First-principles data

According to DFT (PBEsol), vacancies created by randomly removing Al atoms in AlTi [P4/mmm, #123] (5.9 per 100 lattice sites, or 12% of the Al sites) has a density of states at the Fermi level of 0.98 states/(eV atom).
According to DFT (PBEsol), anti-site disordering in MoSi2 [I4/mmm, #139] (long-range order parameter 0.50, where 1 is ordered and 0 random) (remark: run without spin, though such a defect may be magnetic; the lattice partly rebuilt itself on relaxing; a cell changed shape, which a film might not allow) has a density of states at the Fermi level of 0.38 states/(eV atom) and an energy above the perfect crystal of 0.438 eV/atom.
At the PBEsol + non-self-consistent spin-orbit coupling on rescaled r2SCAN geometries level, an isolated 1.46 nm thick (100) slab of AlPt [P213, #198] (12 atomic layers, both faces Al/Pt-terminated and cut 0.92 Å above the next Al/Pt layer) shows a density of states at the Fermi level of 0.214 states/(eV atom).
At the LDA on PBEsol geometries level, O atoms dispersed at random in the lattice interstices of PtSi [Pnma, #62] (3.0 per 100 lattice sites) (remark: the perfect host distorts too; many defects may have changed form on relaxing) shows a density of states at the Fermi level of 0.23 states/(eV atom).
According to PBEsol + non-self-consistent spin-orbit coupling on rescaled r2SCAN geometries, a free-standing wire, 0.79 nm across and running along [100], of Ta [Im-3m, #229] (9 atoms per repeat) (remark: functionals differ widely on its moments; its moments gain little, and may vanish with more k-points) has a density of states at the Fermi level of 1.45 states/(eV atom).
According to PBEsol + non-self-consistent spin-orbit coupling on rescaled r2SCAN geometries, a free-standing wire, 0.47 nm across and running along [001], of RhSi [Pnma, #62] (8 atoms per repeat, as Rh4Si4) (remark: partly reconstructed from the ideal cut) has a density of states at the Fermi level (broadened, with the Fermi level inside its gap) of 0.0405 states/(eV atom).
At the r2SCAN meta-GGA level, a free-standing wire, 0.46 nm across and running along [100], of Al3Sc [Pm-3m, #221] (4 atoms per repeat, as Al3Sc) (remark: magnetic here, unlike the bulk, perhaps spuriously) shows a density of states at the Fermi level of 0.847 states/(eV atom).
According to RPBE on rescaled r2SCAN geometries, an isolated 0.67 nm thick (110) slab of Rh [Fm-3m, #225] (5 atomic layers) (remark: functionals differ widely on its moments) has a density of states at the Fermi level of 2.05 states/(eV atom).
At the DFT (PBEsol) level, randomly placed H atoms on C sites in TiC [Fm-3m] (12.0 per 100 lattice sites, or 24% of the C sites) shows a density of states at the Fermi level of 0.35 states/(eV atom).
According to r2SCAN meta-GGA, an isolated 0.85 nm thick (001) slab of Si2Ti [Fddd, #70] (with a the shortest axis and c the longest, 4 atomic layers) has a density of states at the Fermi level of 0.599 states/(eV atom).
According to LDA on PBEsol geometries, Si randomly substituted for Co in Co [P63/mmc, #194] (6.2 per 100 lattice sites, begun with parallel moments) has a density of states at the Fermi level of 0.90 states/(eV atom).
According to DFT (PBEsol), a free-standing 1 nm thick (110) film of CoAl [Pm-3m] (5 atomic layers) has a density of states at the Fermi level of 0.618 states/(eV atom).
At the RPBE on rescaled r2SCAN geometries level, an isolated 1.11 nm thick (001) slab of NiSi [Pnma, #62] (16 atomic layers, both faces Si-terminated and cut 0.59 Å above the next Ni layer) shows a density of states at the Fermi level of 0.392 states/(eV atom).
At the r2SCAN meta-GGA level, a free-standing 0.64 nm thick (110) film of IrAl [Pm-3m] (3 atomic layers, with 7.9 H atoms/nm² adsorbed in an ordered layer on the top face) shows a density of states at the Fermi level (per atom of the conductor) of 0.522 states/(eV atom).
According to PBEsol + non-self-consistent spin-orbit coupling on rescaled r2SCAN geometries, an isolated 0.76 nm thick (10-10) slab of NTa [P-6m2, #187] (6 atomic layers, unlike faces with the top one Ta-terminated) has a density of states at the Fermi level of 0.359 states/(eV atom).
According to r2SCAN on PBEsol geometries, vacancies created by randomly removing Co atoms in CoSi2 [Fm-3m, #225] (2.9 per 100 lattice sites, or 9% of the Co sites) has a density of states at the Fermi level of 0.29 states/(eV atom).